amorphous InGaZnO4 of low density (4.75 g/cm³), Ga atom (neighbours O at 1.81, 1.87, 1.90 and 1.93 Å; nearest metal Zn at 2.94 Å; 3.75 Å from the defect) at an O vacancy (charge +2; the missing O was bonded to 1 In and 2 Ga; nearest metals In at 2.0 Å, Ga at 2.7 Å, Ga at 3.0 Å, Ga at 3.2 Å and Ga at 3.7 Å) / HSE06 ΔSCF on r2SCAN geometries (remark: not checked against measurements; a learned potential made the glass; includes a lasting rearrangement of the glass; without the cell's charged background, about 0.2 eV higher per unit of positive charge) / ΔBE(Ga 2p) relative to the Ga mean in the defect-free film 0.03 eV
amorphous-phase Ga2O3, metal atom (of those within 4 Å) whose 1s level changes most at an O vacancy (charge +2) / LAK ΔSCF on r2SCAN geometries (remark: not checked against measurements; a learned potential made the glass; without the cell's charged background, about 0.2 eV higher per unit of positive charge; some sites aren't minima in HSE06; some sites include a lasting rearrangement of the glass) / avg. ΔBE(Ga 2p) (16 Ga sites, vs. mean Ga BE of the defect-free film) 0.44 eV / min. ΔBE(Ga 2p) (16 Ga sites, vs. mean Ga BE of the defect-free film) -0.80 eV / Ga 2p core-level binding energy shift relative to the Ga average in the defect-free film (maximum over 16 sites where the atom is Ga) 1.13 eV / mean Ga 2p core-level binding-energy shift over the 12 sites bonded to 4 O (relative to the Ga mean in the defect-free film) 0.57 eV / mean Ga 2p core-level binding-energy shift over the 3 sites bonded to 5 O (relative to the Ga mean in the defect-free film) 0.34 eV